Calculated properties

According to r2SCAN + harmonic transition-state theory, a regular Ga–O bond near the Al2O3/GaN(0001) interface (0.1 Å into the amorphous Al2O3 from interface 1, the Ga face, (0001), of GaN against Al2O3, total charge 0, reaction: among the atoms of Ga-O + HF, a step that breaks Ga-O, Al-F, O-H and Al-F and forms Ga-F, O-H, O-Al and O-Al) (remark: one path at one site in one model; a more direct path may be much lower; only H's modes are counted; no tunnelling; not checked against measurements) has a KIE (k_H/k_D) of the forward reaction at 125 °C of 1.9, a KIE (k_H/k_D) of the forward reaction at 400 °C of 1.6, a kinetic isotope effect on the reverse rate constant, k_H/k_D, at 125 °C of 1.8 and a kinetic isotope effect on the reverse rate constant, k_H/k_D, at 400 °C of 1.5.

According to DFT-HSE06, F on O's site next to F on O's site in theta-Al2O3 (space group C2/m) (charge -1, spin 1/2, on the O site with 3 Al at a mean 1.83 Å and the O site with 3 Al at a mean 1.79 Å, about C1 symmetry, nucleus: Al with 2 O at 1.83 to 1.87 Å, 1 F at 1.98 Å and 1 Al at 2.46 Å, with the most spin) has a N↑ − N↓ in the atom's Voronoi cell of 0.269 electrons, a spin-up minus spin-down s occupation in the atom's PAW sphere of 0.005 electrons, a p-projected spin magnetization within the atom's PAW sphere of 0.077 electrons and a d contribution to the site's PAW-sphere spin magnetisation of 0.022 electrons.

According to DFT-PBEsol, an isolated Ni atom on the clean (101) surface of anatase-phase TiO2 (remark: the same calculation in r2SCAN+rVV10 missed its lab check on metal adatoms; the adatom is metastable, as it's lower once it enters or rearranges the surface; it lies within the top layers, so is no ordinary adatom) has an E_b of the adatom relative to the free atom (negative = bound) of -3.680 eV.

At the DFT-r2SCAN level, P trapped at a vacancy of N in TaN (space group P-62m) (P next to 5 Ta and 2 N) shows a P LVM energy (lowest of 3 modes, fixed host) of 59 meV, a ħω_2 of P in the frozen host (ω_1 ≤ ω_2 ≤ ω_3) of 64 meV and a highest vibrational mode energy ħω of P (host atoms fixed) of 65 meV.

At the harmonic transition-state theory on r2SCAN+rVV10//rev-vdW-DF2 level, HCOOH(ads) → CHOH(ads) + O(ads) on Ru(10-15) at an O precoverage of 8.9 nm⁻² (periodic surface cell of 1.35 square nanometres) (remark: the same calculation in rev-vdW-DF2 missed its lab check on clean surfaces' barriers; the barrier may be too high, as the path starts above the reactants' lowest state; the layer rearranges into a higher form than its reference, and a lower one may exist; the search may have missed a lower arrangement of the layer) shows a log10 of the forward rate coefficient in s⁻¹ at 200 °C of -6.8, a log10 of the forward rate coefficient in s⁻¹ at 300 °C of -3.5, a log10 of the forward rate coefficient in s⁻¹ at 400 °C of -1.1 and a log10 of the reactive sticking probability at 300 °C, assuming no blocking by the layer of -10.5.

At the HSE06 ΔSCF on r2SCAN+rVV10 geometries level, a Ga atom (in C2H6Ga; bonded to 2 C, and to 2 O of the surface) of reacted GaMe3 (split into C2H6Ga (on O) and CH3 (on Ga)) on clean (010) surface of β-Ga2O3 (adsorption density 0.73 nm⁻²) (remark: its lab check passed, but had no case like this; the surface is metastable, as it has a lower form; its calibration, in a metal, may not carry over; other products may be lower) shows a Ga 2p3/2 BE (vs. E_vac of the adsorbate-free surface, one-point calibration to experiment) of 1122.94 eV.

According to HSE06 on r2SCAN geometries, an O atom (neighbours Ga at 1.90 Å (which has 4 O), Ga at 1.91 Å (3 O), In at 2.08 Å (4 O); 2.65 Å from the defect) at an O vacancy holding one H (charge 0; as H on metal; the missing O was bonded to 3 Ga; nearest metals Ga at 1.8 Å, Ga at 2.1 Å, Ga at 2.3 Å, Zn at 2.8 Å and Ga at 3.1 Å) in amorphous In-Ga-Zn oxide (In:Ga:Zn = 1:4:1) (remark: not checked against measurements; a learned potential made the glass; this form is never the stable one in HSE06) has a one-third of the trace of the ¹⁷O hyperfine tensor of -64.9 MHz, a principal ¹⁷O hyperfine coupling constant of smallest magnitude of -56.3 MHz, a ¹⁷O hyperfine principal value (intermediate in magnitude) of -56.5 MHz and a ¹⁷O hyperfine principal value (largest in magnitude) of -81.7 MHz.

At the PBEsol on rescaled r2SCAN geometries level, a free-standing 1.14 nm thick (001) film of TaP (space group I41md) (8 atomic layers, unlike faces with the top one Ta-terminated, with 9 H atoms/nm² adsorbed in an ordered layer on the top face) shows a DOS at E_F per conductor atom of 0.445 states/(eV atom).

At the optB88-vdW//rev-vdW-DF2 level, the reaction Co(CO)3(NO)* → Co(CO)3* + NO* on Al/Co-terminated CoAl(110) precovered with 4.4 H per nm² (0.91 nm² cell) (remark: the same calculation in rev-vdW-DF2 missed its lab check on clean surfaces' barriers; the program warned about an electronic state; the clean surface's value is doubtful) shows a change in apparent activation energy relative to the clean surface, both measured from the gas phase of 0.65 eV.

At the harmonic transition-state theory on optB88-vdW//rev-vdW-DF2 level, the reaction RuCp2* → Ru(Cp)* + (Cp)* on Al/Ru-terminated RuAl(110) (remark: the same calculation in rev-vdW-DF2 missed its lab check on barriers; the path may rise further; only an estimate, as no saddle converged) shows a log10 of the forward rate coefficient in s⁻¹ at 200 °C of -7.3, a log10 of the forward rate coefficient in s⁻¹ at 300 °C of -3.8, a log10 of the forward rate coefficient in s⁻¹ at 400 °C of -1.4, a log10 k_b (s⁻¹ per site, unit coverages) at 300 °C of -20.1 and a base-10 logarithm of the reactive sticking coefficient at 300 °C of -12.8.

At the r2SCAN+rVV10 level, the band of the O-H stretch of hydrogen-bonded OH bonded to Si (2 modes per cell) at the reacting site before the step Hf-O-H* + AlMe3 → Hf-O-AlMe2* + CH4 (earlier: HfCl4 binds at O-H and loses Cl as HCl, then H2O replaces the grafted group's Cl with OH, releasing HCl (three times)) on α-cristobalite SiO2(101) surface with 4.9 single silanol groups per nm² (slab model with a cell area of 1.6 nm²) shows a bond length averaged over the stretching bonds of 0.983 Å, a longitudinal Cartesian force constant between the bonded atoms of 39.5 eV/Å² and a hydrogen-bonded H···O separation of 1.77 Å.

According to DFT-HSE06, an O-vacancy defect close to the HfO2-on-InP(001) interface (InP termination: In) (2.1 Å into the amorphous HfO2 from interface 1, the upper cation-terminated (001) face of InP against HfO2, at a site bonded to 3 Hf) (remark: one site in one model; one charge is only metastable; includes a wider rearrangement of the stack; the carrier is trapped on other atoms nearby; not converged with the cell's size; a lower structure may be missing; this method missed its lab check; includes rebonding) has an offset ΔQ of the potential energy minima in the configuration coordinate diagram, +2/0 of 32.6 amu^½ Å.

According to r2SCAN on HSE06 geometries, Ir on the Zr site in monoclinic zirconia (charge -2, spin 1/2, about C1 symmetry, nucleus: Zr with 7 O at 2.05 to 2.22 Å, 3.58 Å from the atom with the most spin) (remark: hardly checked against measurements for such a metal; this charge is never the stable one; the isotropic part lacks core polarization; in a test radical the isotropic part was over 25% off the all-electron value) has an anisotropic component (A∥ − A_iso)/2 of the ⁹¹Zr hyperfine tensor of -0.91 MHz.

At the optB88-vdW//rev-vdW-DF2 level, SiH2I2* dissociation into SiH2I* and I* on the Si-terminated (112) surface of tetragonal MoSi2 with 8.1 preadsorbed Cl atoms per nm² (periodic surface cell of 1.24 square nanometres) (remark: the same calculation in rev-vdW-DF2 missed its lab check on clean surfaces' barriers; the surface itself rearranges; the layer rearranges into a higher form than its reference, and a lower one may exist; the layer rearranges into a lower form than its reference; the layer has a lower arrangement that the search missed; may include a further rebuilding of the surface; the barrier may be too low, as DFT didn't follow the whole path) shows a reverse activation barrier from the separately adsorbed products of 1.04 eV.

According to binary-encounter-Bethe (BEB) theory on G0W0 levels//ωB97X-D3(BJ), gaseous SiMe2(SH) (name: dimethyl(sulfanyl)silicon) (remark: not checked against measurements) has a total electron impact ionisation cross-section at 50 eV of 14.2 Å², a total electron impact ionisation cross-section at 70 eV of 14.5 Å², a total electron impact ionisation cross-section at 100 eV of 13.6 Å², a total electron impact ionisation cross-section at 200 eV of 10.2 Å², a total electron impact ionisation cross-section at 500 eV of 5.76 Å² and a total electron impact ionisation cross-section at 1000 eV of 3.43 Å².

According to DFT-PBEsol, Ce-doped polar orthorhombic HfO2 (Pca2₁) with Ce on 12.5% of cation sites (in-plane lattice fixed to the polar phase's (001) plane at +2% biaxial strain, most stable orientation of this phase, one Hf28Ce4O64 special quasirandom structure) (remark: not checked against measurements) has a shortest pseudocubic lattice parameter of 5.010 Å, a b_pc (a_pc ≤ b_pc ≤ c_pc) of 5.173 Å and a longest pseudocubic axis of 5.371 Å.

According to DFT (LDA), rock salt AlN with Be on 12.5% of the cation sites and Hf on 12.5% of the cation sites (stress-free, one quasi-random Al36Be6Hf6N48 cell) (remark: not checked against measurements) has an a of 4.091 Å.

At the HISS level, an indium–oxygen divacancy in bixbyite indium oxide (In site in a shell of 6 O, mean radius 2.19 Å, charge states +3 and +2 with net moments of 2 μB and 1 μB respectively) (remark: the same atoms are lower as another defect; such values missed their lab check) shows a luminescence band width at 0 K for capture of an electron by the defect with charge +3 of 0.50 eV.

At the transition-state theory with Eckart tunneling on PW6B95-D3(BJ)//ωB97X-D3(BJ) level, the gas-phase reaction of Pt(CH3)2(COD) and TiCl4 yielding Pt(CH3)(COD)Cl and Ti(CH3)Cl3 (cod: 1,5-cyclooctadiene) (remark: not checked against measurements) shows a log10 of the bimolecular rate constant in cm³/(molecule·s) at 100 °C (high-pressure limit) of -23.6, a log10 of the bimolecular rate constant in cm³/(molecule·s) at 200 °C (high-pressure limit) of -22.0, a log10 of the bimolecular rate constant in cm³/(molecule·s) at 300 °C (high-pressure limit) of -21.0 and a log10 of the bimolecular rate constant in cm³/(molecule·s) at 400 °C (high-pressure limit) of -20.2.

According to RPBE on rescaled r2SCAN geometries, a free-standing (100) slab, 0.8 nm thick, of purple plague (space group Fm-3m, cubic) (5 atomic planes, both outermost planes Al, [011] transport at 300 K) (remark: not checked against measurements) has a width-normalized ballistic conductance at ΔE_F = -0.2 eV of 9.20 G₀/nm, a width-normalized ballistic conductance at ΔE_F = -0.1 eV of 9.93 G₀/nm, a width-normalized ballistic conductance at ΔE_F = +0.1 eV of 9.94 G₀/nm and a width-normalized ballistic conductance at ΔE_F = +0.2 eV of 9.84 G₀/nm.

According to rev-vdW-DF2//r2SCAN+rVV10, the reaction La(OH)3* → La vacancy + La(OH)3(g) at a top La atom (originally bonded to 9 F) on (0001) LaF3 surface (in-plane supercell area: 1.33 nm2) (remark: not checked against measurements) has an energy change on desorption of the etch product of 5.58 eV.

At the DD-PBE0 on HSE06 geometries level, Br on the O site in monoclinic hafnium oxide (space group P2_1/c, monoclinic) (charge 0, spin 1/2, on the O site with 3 Hf at a mean 2.08 Å, about C1 symmetry, nucleus: Hf with 7 O at 2.05 to 2.24 Å, 3.47 Å from the atom with the most spin) shows a N↑ − N↓ in the atom's Voronoi cell of 0.011 electrons.

At the ωB97X-D3(BJ) level, the reactant complex of the gas-phase ligand exchange TiHCpCl2 + BH3 → TiH2CpCl + BH2Cl (singlet) shows a Ti-Cl bond length (bond that breaks during the reaction) of 2.24 Å, a Mayer bond order (MBO) of the Ti–Cl bond cleaved during the reaction of 1.14, a B-H bond length (bond that breaks during the reaction) of 1.26 Å, a Mayer bond order (MBO) of the B–H bond cleaved during the reaction of 0.63, a Ti-H internuclear distance for the bond formed in going from reactants to products of 1.91 Å and a Mayer bond index of the Ti-H bond that the reaction creates of 0.32.

According to rev-vdW-DF2//r2SCAN+rVV10, SiMe3(NMe2) adsorbed on hydroxylated MgO(111), with 13.1 bridging OH per nm² (molecular adsorption, coverage 1.09 nm⁻²) (remark: not checked against measurements) has an adsorption energy (negative if bound) of -0.55 eV.